Within HSE06@PBE, LaO8Ta2Y in C2 (+2% (001) biaxial strain) is found to have a computed band gap of 6.05 eV.